First-principles data

[r2SCAN+rVV10] amorphous SiO₂ with 4.1 F per nm², with adsorbed HfF₄, adsorbed as the whole molecule, 0.69 per square nanometre (remark: one small patch, and a learned potential made the glass; the surface is metastable, as it has a lower form): shortest bond from adsorbate Hf to surface O = 2.53 Å, largest change in Hf-F bond length on adsorption = 0.044 Å
[rev-vdW-DF2] HfCp2Cl2 adsorbed on W(110), with half a layer of O in threefold hollows (2×1), coverage 0.88 per nm², intact: shortest bond from adsorbate Hf to surface O = 2.21 Å
[vdW-DF2] Hf(OiPr)4 adsorbed on Mo(110), with half a layer of O in threefold hollows (2×1), adsorbed as the whole molecule, 0.55 per square nanometre: shortest bond from adsorbate Hf to surface O = 2.20 Å
[r2SCAN+rVV10] HfCp(NMe2)3 adsorbed on bare RuO2(110), coverage 0.85 per nm², intact (remark: the slab's magnetism is unchecked; the slab's magnetism is probably much exaggerated; at best metastable, as a reacted form is lower in r2SCAN+rVV10): shortest bond from adsorbate Hf to surface O = 2.08 Å, shortest bond from adsorbate H to surface Ru = 1.91 Å, largest change in Hf-N bond length on adsorption = 0.328 Å, largest change in Hf-C bond length on adsorption = 0.103 Å, largest change in C-H bond length on adsorption = 0.062 Å